Relaxed structures from a DFT study of the reaction SiH2Cl2(g) → SiHCl2* + H* (dissociative adsorption; SiHCl2 goes to the Ge atom and H to the Ga atom) at the two atoms of one dimer (bare Ge and bare Ga) on clean Ge(001)-2×1

They can include metastable forms and reference structures, such as a clean host or a free molecule. Learned potentials proposed many of the starting structures, and made any amorphous part.

A slab (Cl2GaGe111H34Si, net moment 1 μB), relaxed in r2SCAN+rVV10 with the first 64 atoms held:
149
Lattice="16.001 0 0 0 16.001 0 0 0 27.5" pbc="T T F"
H 2 0.829 6
H 6 0.829 6
H 10.001 0.829 6
H 14.001 0.829 6
H 2 3.171 6
H 6 3.171 6
H 10.001 3.171 6
H 14.001 3.171 6
H 2 4.829 6
H 6 4.829 6
H 10.001 4.829 6
H 14.001 4.829 6
H 2 7.171 6
H 6 7.171 6
H 10.001 7.171 6
H 14.001 7.171 6
H 2 8.83 6
H 6 8.83 6
H 10.001 8.83 6
H 14.001 8.83 6
H 2 11.172 6
H 6 11.172 6
H 10.001 11.172 6
H 14.001 11.172 6
H 2 12.83 6
H 6 12.83 6
H 10.001 12.83 6
H 14.001 12.83 6
H 2 15.172 6
H 6 15.172 6
H 10.001 15.172 6
H 14.001 15.172 6
Ge 2 2 7
Ge 6 2 7
Ge 10.001 2 7
Ge 14.001 2 7
Ge 2 6 7
Ge 6 6 7
Ge 10.001 6 7
Ge 14.001 6 7
Ge 2 10.001 7
Ge 6 10.001 7
Ge 10.001 10.001 7
Ge 14.001 10.001 7
Ge 2 14.001 7
Ge 6 14.001 7
Ge 10.001 14.001 7
Ge 14.001 14.001 7
Ge 0 2 8.414
Ge 4 2 8.414
Ge 8.001 2 8.414
Ge 12.001 2 8.414
Ge 0 6 8.414
Ge 4 6 8.414
Ge 8.001 6 8.414
Ge 12.001 6 8.414
Ge 0 10.001 8.414
Ge 4 10.001 8.414
Ge 8.001 10.001 8.414
Ge 12.001 10.001 8.414
Ge 0 14.001 8.414
Ge 4 14.001 8.414
Ge 8.001 14.001 8.414
Ge 12.001 14.001 8.414
Ge 4.062 0 9.822
Ge 7.987 0 9.825
Ge 12.067 0 9.824
Ge 15.989 0.001 9.826
Ge 4.015 3.997 9.82
Ge 7.945 4.001 9.827
Ge 12.013 4 9.826
Ge 15.946 3.997 9.818
Ge 4.065 8 9.821
Ge 7.983 8.001 9.828
Ge 12.047 8 9.829
Ge 15.983 8 9.827
Ge 4.016 12.003 9.82
Ge 7.944 12.001 9.827
Ge 12.013 12.001 9.826
Ge 15.946 12.004 9.818
Ge 2.033 0.002 11.147
Ge 10.035 0.003 11.143
Ge 1.974 3.998 11.142
Ge 2.032 8.004 11.139
Ge 1.974 12.006 11.14
Ge 9.974 4.011 11.162
Ge 10.02 8.007 11.163
Ge 9.972 11.993 11.16
Ge 14.032 -0.001 11.333
Ge 5.969 3.997 11.321
Ge 13.981 3.986 11.315
Ge 6.025 8.001 11.333
Ge 14.016 7.999 11.328
Ge 5.969 12.001 11.322
Ge 13.981 12.013 11.315
Ge 6.027 15.998 11.326
Ge 2 2.002 12.538
Ge 9.998 1.999 12.54
Ge 2.007 6.001 12.523
Ge 2.002 10.006 12.524
Ge 1.999 14.002 12.535
Ge 9.998 14.006 12.534
Ge 9.956 6.013 12.559
Ge 9.965 9.999 12.566
Ge 5.993 1.996 12.78
Ge 14.003 1.999 12.795
Ge 5.997 5.987 12.783
Ge 14.017 5.98 12.768
Ge 5.996 10.012 12.785
Ge 14.018 10.017 12.766
Ge 5.992 14 12.784
Ge 14.003 14 12.795
Ge 11.918 1.836 14.14
Ge 3.916 1.866 14.13
Ge 0.09 2.124 14.134
Ge 8.074 2.115 14.123
Ge 0.109 5.86 14.111
Ge 8.059 5.897 14.14
Ge 11.938 5.975 14.114
Ge 3.915 6.129 14.116
Ge 3.913 9.867 14.115
Ge 11.951 10.02 14.126
Ge 0.103 10.128 14.11
Ge 8.06 10.097 14.142
Ge 0.088 13.863 14.134
Ge 8.077 13.877 14.123
Ge 3.91 14.125 14.13
Ge 11.915 14.16 14.133
Ge 10.937 3.919 14.905
Ge 3.024 3.999 14.912
Ge 1.009 7.999 14.936
Ge 3.011 11.992 14.913
Ge 10.946 12.074 14.905
Ge 0.989 15.993 14.919
Ge 8.977 15.997 14.923
Ga 10.951 8.004 15.073
Ge 8.507 7.995 15.351
H 13.98 8.094 15.424
Ge 0.635 4 15.739
Ge 8.561 3.996 15.728
Ge 3.412 7.998 15.747
Ge 0.621 11.985 15.743
Ge 8.57 11.999 15.73
Ge 3.38 15.997 15.743
Ge 11.369 15.997 15.76
H 14.002 5.909 16.634
Si 13.983 7.378 16.706
Cl 12.269 7.957 17.711
Cl 15.626 8.01 17.768

A slab (Cl2GaGe111H34Si, net moment 1 μB), relaxed in r2SCAN+rVV10 with the first 64 atoms held:
149
Lattice="16.001 0 0 0 16.001 0 0 0 27.5" pbc="T T F"
H 2 0.829 6
H 6 0.829 6
H 10.001 0.829 6
H 14.001 0.829 6
H 2 3.171 6
H 6 3.171 6
H 10.001 3.171 6
H 14.001 3.171 6
H 2 4.829 6
H 6 4.829 6
H 10.001 4.829 6
H 14.001 4.829 6
H 2 7.171 6
H 6 7.171 6
H 10.001 7.171 6
H 14.001 7.171 6
H 2 8.83 6
H 6 8.83 6
H 10.001 8.83 6
H 14.001 8.83 6
H 2 11.172 6
H 6 11.172 6
H 10.001 11.172 6
H 14.001 11.172 6
H 2 12.83 6
H 6 12.83 6
H 10.001 12.83 6
H 14.001 12.83 6
H 2 15.172 6
H 6 15.172 6
H 10.001 15.172 6
H 14.001 15.172 6
Ge 2 2 7
Ge 6 2 7
Ge 10.001 2 7
Ge 14.001 2 7
Ge 2 6 7
Ge 6 6 7
Ge 10.001 6 7
Ge 14.001 6 7
Ge 2 10.001 7
Ge 6 10.001 7
Ge 10.001 10.001 7
Ge 14.001 10.001 7
Ge 2 14.001 7
Ge 6 14.001 7
Ge 10.001 14.001 7
Ge 14.001 14.001 7
Ge 0 2 8.414
Ge 4 2 8.414
Ge 8.001 2 8.414
Ge 12.001 2 8.414
Ge 0 6 8.414
Ge 4 6 8.414
Ge 8.001 6 8.414
Ge 12.001 6 8.414
Ge 0 10.001 8.414
Ge 4 10.001 8.414
Ge 8.001 10.001 8.414
Ge 12.001 10.001 8.414
Ge 0 14.001 8.414
Ge 4 14.001 8.414
Ge 8.001 14.001 8.414
Ge 12.001 14.001 8.414
Ge 4.063 0 9.821
Ge 7.986 0 9.824
Ge 12.065 0 9.823
Ge 15.988 0 9.825
Ge 4.017 3.999 9.822
Ge 7.947 4.002 9.83
Ge 12.011 3.999 9.825
Ge 15.946 3.996 9.816
Ge 4.066 8.001 9.824
Ge 7.985 7.999 9.831
Ge 12.046 8 9.829
Ge 15.984 8 9.827
Ge 4.015 12.001 9.822
Ge 7.943 12.001 9.826
Ge 12.011 12.001 9.822
Ge 15.946 12.005 9.815
Ge 2.033 0 11.144
Ge 10.033 -0.001 11.142
Ge 1.971 3.999 11.141
Ge 2.032 8.001 11.143
Ge 1.97 12.001 11.142
Ge 9.976 4.011 11.165
Ge 10.02 7.997 11.17
Ge 9.973 11.989 11.155
Ge 6.027 0.001 11.326
Ge 14.031 0 11.329
Ge 5.971 4.002 11.326
Ge 13.98 3.985 11.309
Ge 6.027 8.002 11.338
Ge 14.017 8 11.325
Ge 5.97 11.999 11.325
Ge 13.98 12.017 11.306
Ge 2 2 12.533
Ge 9.998 1.994 12.538
Ge 2.001 5.999 12.529
Ge 1.997 10.002 12.533
Ge 1.999 14 12.531
Ge 10 14 12.53
Ge 9.976 6.005 12.575
Ge 9.968 9.995 12.558
Ge 5.994 2 12.784
Ge 14.002 1.999 12.79
Ge 6.003 5.992 12.794
Ge 14.022 5.979 12.759
Ge 6.003 10.011 12.793
Ge 14.02 10.023 12.754
Ge 5.994 14.002 12.782
Ge 14.003 14.001 12.789
Ge 11.918 1.836 14.135
Ge 3.912 1.874 14.128
Ge 0.087 2.129 14.128
Ge 8.076 2.122 14.127
Ge 0.089 5.865 14.12
Ge 8.072 5.908 14.147
Ge 11.975 5.973 14.135
Ge 3.913 6.131 14.12
Ge 3.913 9.874 14.12
Ge 11.954 10.024 14.099
Ge 0.082 10.136 14.124
Ge 8.074 10.099 14.144
Ge 0.088 13.871 14.127
Ge 8.08 13.883 14.115
Ge 3.911 14.13 14.127
Ge 11.914 14.163 14.125
Ge 0.987 0 14.914
Ge 8.982 0.001 14.917
Ge 10.952 3.924 14.906
Ge 3.014 4.005 14.913
Ge 0.975 8.001 14.904
Ge 3.012 12 14.915
Ge 10.964 12.074 14.916
Ga 11.004 8.001 15.059
Ge 8.552 8.002 15.352
Ge 3.377 0.001 15.739
Ge 0.622 4 15.74
Ge 8.577 4.004 15.726
Ge 3.367 8.003 15.729
Ge 0.618 12.001 15.742
Ge 8.57 12.009 15.724
Ge 11.372 15.995 15.756
H 9.966 10.002 17.592
Cl 12.208 8.207 17.726
Cl 12.386 11.561 17.807
Si 11.248 9.938 18.315
H 11.129 9.894 19.78

A slab (Cl2GaGe111H34Si, net moment 1 μB), relaxed in r2SCAN+rVV10 with the first 64 atoms held:
149
Lattice="16.001 0 0 0 16.001 0 0 0 27.5" pbc="T T F"
H 2 0.829 6
H 6 0.829 6
H 10.001 0.829 6
H 14.001 0.829 6
H 2 3.171 6
H 6 3.171 6
H 10.001 3.171 6
H 14.001 3.171 6
H 2 4.829 6
H 6 4.829 6
H 10.001 4.829 6
H 14.001 4.829 6
H 2 7.171 6
H 6 7.171 6
H 10.001 7.171 6
H 14.001 7.171 6
H 2 8.83 6
H 6 8.83 6
H 10.001 8.83 6
H 14.001 8.83 6
H 2 11.172 6
H 6 11.172 6
H 10.001 11.172 6
H 14.001 11.172 6
H 2 12.83 6
H 6 12.83 6
H 10.001 12.83 6
H 14.001 12.83 6
H 2 15.172 6
H 6 15.172 6
H 10.001 15.172 6
H 14.001 15.172 6
Ge 2 2 7
Ge 6 2 7
Ge 10.001 2 7
Ge 14.001 2 7
Ge 2 6 7
Ge 6 6 7
Ge 10.001 6 7
Ge 14.001 6 7
Ge 2 10.001 7
Ge 6 10.001 7
Ge 10.001 10.001 7
Ge 14.001 10.001 7
Ge 2 14.001 7
Ge 6 14.001 7
Ge 10.001 14.001 7
Ge 14.001 14.001 7
Ge 0 2 8.414
Ge 4 2 8.414
Ge 8.001 2 8.414
Ge 12.001 2 8.414
Ge 0 6 8.414
Ge 4 6 8.414
Ge 8.001 6 8.414
Ge 12.001 6 8.414
Ge 0 10.001 8.414
Ge 4 10.001 8.414
Ge 8.001 10.001 8.414
Ge 12.001 10.001 8.414
Ge 0 14.001 8.414
Ge 4 14.001 8.414
Ge 8.001 14.001 8.414
Ge 12.001 14.001 8.414
Ge 4.062 -0.001 9.821
Ge 7.986 0 9.825
Ge 12.065 0 9.823
Ge 15.988 0 9.824
Ge 4.016 3.998 9.822
Ge 7.945 4.002 9.829
Ge 12.011 3.999 9.824
Ge 15.945 3.997 9.816
Ge 4.066 8 9.824
Ge 7.987 8 9.832
Ge 12.047 8 9.829
Ge 15.984 8 9.828
Ge 4.016 12.002 9.822
Ge 7.943 12.001 9.827
Ge 12.011 12.002 9.824
Ge 15.945 12.005 9.815
Ge 2.032 0.001 11.144
Ge 10.034 0 11.143
Ge 1.971 3.998 11.141
Ge 2.032 8.001 11.142
Ge 1.97 12.002 11.14
Ge 9.975 4.013 11.161
Ge 10.024 8 11.172
Ge 9.972 11.992 11.158
Ge 14.031 0.001 11.329
Ge 5.97 4.001 11.325
Ge 13.98 3.987 11.309
Ge 6.027 8 11.337
Ge 14.016 8 11.326
Ge 5.969 11.999 11.326
Ge 13.979 12.017 11.307
Ge 6.026 15.999 11.327
Ge 1.998 2.001 12.533
Ge 9.997 2 12.533
Ge 1.999 5.998 12.529
Ge 1.998 10.002 12.53
Ge 1.998 14 12.53
Ge 9.996 14.004 12.536
Ge 9.978 6.004 12.572
Ge 9.973 10 12.563
Ge 5.991 1.998 12.782
Ge 14.001 2 12.789
Ge 6.002 5.99 12.794
Ge 14.019 5.979 12.762
Ge 6.002 10.01 12.791
Ge 14.021 10.024 12.755
Ge 5.993 14 12.786
Ge 14.002 14.003 12.79
Ge 11.916 1.842 14.13
Ge 3.91 1.872 14.129
Ge 0.085 2.129 14.128
Ge 8.075 2.113 14.119
Ge 0.088 5.864 14.12
Ge 8.073 5.902 14.144
Ge 11.967 5.978 14.135
Ge 3.912 6.128 14.119
Ge 3.912 9.872 14.118
Ge 11.964 10.038 14.114
Ge 0.085 10.135 14.121
Ge 8.073 10.094 14.14
Ge 0.087 13.871 14.126
Ge 8.076 13.874 14.127
Ge 3.908 14.129 14.127
Ge 11.917 14.167 14.131
Ge 0.985 -0.001 14.914
Ge 10.953 3.927 14.908
Ge 3.011 4.003 14.915
Ge 0.975 8 14.905
Ge 3.011 11.998 14.913
Ge 10.953 12.082 14.907
Ge 8.98 15.996 14.917
Ga 11.022 8.017 15.079
Ge 8.56 8 15.335
Ge 3.375 -0.001 15.74
Ge 0.617 4 15.742
Ge 8.571 3.99 15.722
Ge 3.368 8.001 15.727
Ge 0.618 12 15.741
Ge 8.578 11.994 15.729
Ge 11.372 0.004 15.754
H 10.042 5.97 17.583
Cl 11.971 8.108 17.684
Si 10.363 7.071 18.507
H 9.278 8.04 18.72
Cl 10.971 6.315 20.295
